Calculated properties

formula; system; method; remark; result
near-interface Zn_Al in an a-Al2O3/a-In3GaZn2O8 stack; 0.3 Å into the amorphous Al2O3 from interface 1, at a site bonded to 4 O; HISS; "one site in one model; the glass itself may hold the carrier; involves a charge at which the stack's own anions bond to each other; the same calculation in HSE06 missed its lab check"; transition level above valence band of amorphous In3GaZn2O8 (+1/0) 0.86 eV
an O vacancy with added N near the interface of amorphous HfO2 on amorphous In3GaZn2O8; 0.5 Å into the amorphous In3GaZn2O8 from interface 1; HSE06; "one site in one model; a metastable level; the glass itself may hold the carrier; the defect moves or rebonds away from this site; includes a wider rearrangement of the stack; this method missed its lab check"; transition level above valence band of amorphous In3GaZn2O8 (+3/+2) 1.65 eV